DFT results

Within PBEsol on r2SCAN geometries, the recoil ejection of HfF from the surface of F-modified hydroxylated m-HfO2(-111) (2.3 terminal + 2.3 bridging OH/nm², 3.1 OH/nm² replaced by F) (kick along the outward surface normal applied to HfF as a unit, 5 Hf-O and 1 Hf-F surface bonds, Hf 1.85 Å beneath the topmost atom, 1.31 nm² supercell, T = 0 K) (remark: not checked against measurements) is found to have an E_removal (neutral HfF to infinite separation, unrelaxed) of 20.24 eV.